surface reaction NH2* + O* → NH* + OH* on the Si-terminated Mo5Si3(110) surface by harmonic transition-state theory on optB88-vdW//rev-vdW-DF2 (remark: the same calculation in rev-vdW-DF2 missed its lab check on barriers) => log10 of the forward rate constant in s⁻¹ (200 °C, per site at unit coverages) -6.1, log10 of the forward rate constant in s⁻¹ (300 °C, per site at unit coverages) -2.8, log10 of the forward rate constant in s⁻¹ (400 °C, per site at unit coverages) -0.4, log10 of the backward rate constant in s⁻¹ (300 °C, per site at unit coverages) 1.6